Calculated properties

Task: estimate the r2SCAN result for N replacing O paired with Y replacing La in hexagonal lanthanum oxide (remark: the host may rearrange around N_O–Y_La(+4); N_O(+4) may not be converged).
Answer: binding energy (positive if they attract) (N_O(+4) + Y_La(0) → N_O–Y_La(+4)) 0.46 eV

Q: What does r2SCAN give for an Au substitutional paired with a Sn substitutional in diamond cubic silicon in Fd-3m?
A: The binding energy (positive if they attract) (Au_Si(+1) + Sn_Si(0) → Au_Si–Sn_Si(+1)) is 0.33 eV, the binding energy (positive if they attract) (Au_Si(0) + Sn_Si(0) → Au_Si–Sn_Si(0)) is 0.22 eV and the binding energy (positive if they attract) (Au_Si(-1) + Sn_Si(0) → Au_Si–Sn_Si(-1)) is 0.17 eV.

Task: estimate the HSE06 result for As replacing N paired with C replacing Ga in wurtzite gallium nitride (remark: As_N–C_Ga(+1) can rearrange into a lower defect; As_N–C_Ga can rearrange into a lower defect).
Answer: binding energy (positive if they attract) (As_N(0) + C_Ga(+1) → As_N–C_Ga(+1)) 1.70 eV

Q: What does r2SCAN give for interstitial O paired with interstitial O in 4H-silicon carbide (remark: O_i–O_i(+2) can rearrange into a lower defect)?
A: The binding energy (positive if they attract) (O_i(+1) + O_i(+1) → O_i–O_i(+2)) is 1.25 eV.

Q: What does r2SCAN give for Ge replacing Y paired with interstitial H in C-type yttrium oxide (remark: some electrons of Ge_Y–H_i(-4) may be the host's own; some electrons of Ge_Y(-3) may be the host's own)?
A: The binding energy (positive if they attract) (Ge_Y(-3) + H_i(-1) → Ge_Y–H_i(-4)) is -0.71 eV.

Q: What does PBE0 give for Hf replacing Zr paired with Y replacing Zr in monoclinic zirconia (remark: the host may rearrange around Y_Zr(+1))?
A: The binding energy (positive if they attract) (Hf_Zr(0) + Y_Zr(+1) → Hf_Zr–Y_Zr(+1)) is 0.01 eV.

Q: What does HSE06 give for Sc on Hf's site next to a vacancy of O in monoclinic HfO2 in P21/c?
A: The binding energy (positive if they attract) (Fermi level at mid-gap) is 0.91 eV, the binding energy (positive if they attract) (Fermi level at the conduction band's bottom) is -0.30 eV and the binding energy (positive if they attract) (between neutral defects) is 3.96 eV.

Q: What does r2SCAN give for Al replacing Ga paired with Li replacing Ga in monoclinic gallium oxide?
A: The binding energy (positive if they attract) (Al_Ga(0) + Li_Ga(+1) → Al_Ga–Li_Ga(+1)) is 0.06 eV, the binding energy (positive if they attract) (Al_Ga(0) + Li_Ga(0) → Al_Ga–Li_Ga(0)) is 0.03 eV, the binding energy (positive if they attract) (Al_Ga(0) + Li_Ga(-1) → Al_Ga–Li_Ga(-1)) is 0.02 eV and the binding energy (positive if they attract) (Al_Ga(0) + Li_Ga(-2) → Al_Ga–Li_Ga(-2)) is 0.03 eV.

Task: estimate the PBE0 result for B on Al's site next to Ga on Al's site in wurtzite AlN in P63mc.
Answer: binding energy (positive if they attract) (B_Al(+1) + Ga_Al(0) → B_Al–Ga_Al(+1)) 0.06 eV and binding energy (positive if they attract) (B_Al(0) + Ga_Al(0) → B_Al–Ga_Al(0)) 0.07 eV

Task: estimate the r2SCAN result for Cd replacing In paired with Se replacing P in ZB indium phosphide.
Answer: binding energy (positive if they attract) (Cd_In(-1) + Se_P(+1) → Cd_In–Se_P(0)) 0.48 eV

Q: What does r2SCAN give for C replacing Al paired with interstitial H in corundum (alumina) (remark: C_Al–H_i(-2) has rearranged away from the named sites)?
A: The binding energy (positive if they attract) (C_Al(-1) + H_i(-1) → C_Al–H_i(-2)) is 3.77 eV.

Task: estimate the HSE06 result for F replacing O paired with Mg replacing Zn in IGZO in P2/m (ordered alloy structure).
Answer: binding energy (positive if they attract) (F_O(+1) + Mg_Zn(0) → F_O–Mg_Zn(+1)) 0.08 eV